Formula & System & Functional & Remark & ⁶⁷Zn quadrupole coupling C_Q (eQV_zz/h) [MHz] \\
\hline
amorphous InGaZnO4 quenched at 3 K/ps & Zn atom (bonded to 4 O; 3.53 Å from the defect) at interstitial H (charge -1; as a hydroxyl; nearest metals Ga at 2.4 Å, In at 2.5 Å, In at 2.8 Å, In at 3.2 Å and Zn at 3.3 Å) & LAK on r2SCAN geometries & such values missed their lab check; a learned potential made the glass; it may ionize in a larger cell; metals trap two of the electrons, and in HSE06 such forms are almost never as stable as charge +1; includes a lasting rearrangement of the glass & -18.9 \\